Computed values

[transition-state theory on rev-vdW-DF2//r²SCAN+rVV10] bare Cu(111), reaction Ir(MeCp)(chd) → C12H14Ir* + H* (by C-H scission; Ir(MeCp)(chd) = (1,3-cyclohexadiene)(methylcyclopentadienyl)iridium), 0.88 nm² cell, gas at 10 Pa (remark: this method missed its lab check on sticking probabilities; assumes that the H is carried off; with estimated vibrations): log10 of the site-normalized net reaction rate in s⁻¹ at 150 °C, with competing channels neglected = -4.9, log10 of the site-normalized net reaction rate in s⁻¹ at 250 °C, with competing channels neglected = -4.2, log10 of the site-normalized net reaction rate in s⁻¹ at 350 °C, with competing channels neglected = -3.6, log10 of the site-normalized net reaction rate in s⁻¹ at 450 °C, with competing channels neglected = -3.2
[transition-state theory on optB88-vdW//r²SCAN+rVV10] O-precovered Ru(0001) (θ = 0.25 ML, hcp hollows, 2×2 structure), reaction Ru(tmm)(CO)3 → Ru(tmm)(CO)2* + CO* (Ru(tmm)(CO)3 = tricarbonyl(trimethylenemethane)ruthenium) at a full inhibitor layer of (dimethylamino)trimethylsilane (bound by SiMe3(NMe2) → SiC3H9* + C2H6N*; 1.1 per nm²), less one molecule per cell,, supercell area 1.76 nm², p_gas = 10 Pa (remark: not checked against measurements; the product can fall back, so it assumes a further step that takes 1 s; with estimated vibrations): log10 of the site-normalized net reaction rate in s⁻¹ at 150 °C, with competing channels neglected = 4.1, log10 of the site-normalized net reaction rate in s⁻¹ at 250 °C, with competing channels neglected = 3.7, log10 of the site-normalized net reaction rate in s⁻¹ at 350 °C, with competing channels neglected = 3.3